Calculated properties

atomic Br adsorbed on Si/Ti-terminated C54-TiSi2(131) (axes a < b < c) by detailed balance with unit sticking on optB88-vdW//rev-vdW-DF2 (remark: the same calculation in rev-vdW-DF2 missed its lab check on binding energies) => log10 of the desorption rate constant in s⁻¹ (200 °C) -26.3, log10 of the desorption rate constant in s⁻¹ (300 °C) -19.3, log10 of the desorption rate constant in s⁻¹ (400 °C) -14.4
BH2Cl adsorbed on the Cu(111) surface by detailed balance with unit sticking on rev-vdW-DF2 (remark: this method missed its lab check on binding energies) => log10 of the desorption rate constant in s⁻¹ (200 °C) 6.3, log10 of the desorption rate constant in s⁻¹ (300 °C) 8.1, log10 of the desorption rate constant in s⁻¹ (400 °C) 9.3
Ti(N(CH3)2)3Cp adsorbed on Al-terminated γ-TiAl(110) by detailed balance with unit sticking on optB88-vdW//rev-vdW-DF2 (remark: the same calculation in rev-vdW-DF2 missed its lab check on binding energies) => log10 of the desorption rate constant in s⁻¹ (200 °C) 8.6, log10 of the desorption rate constant in s⁻¹ (300 °C) 10.6, log10 of the desorption rate constant in s⁻¹ (400 °C) 12.0
adsorbed SiF3I on Si-terminated CoSi2(111) by detailed balance with unit sticking on rev-vdW-DF2 (remark: this method missed its lab check on binding energies) => log10 of the desorption rate constant in s⁻¹ (200 °C) 13.3, log10 of the desorption rate constant in s⁻¹ (300 °C) 13.7, log10 of the desorption rate constant in s⁻¹ (400 °C) 14.0